crystal, space group, case, method, mean tensile surface stress (τ_11 + τ_22)/2 [N/m]
CoPt₄, I4/mmm, "(105) slab, outermost layer CoPt₄, subsurface CoPt₄", r2SCAN meta-GGA, 3.8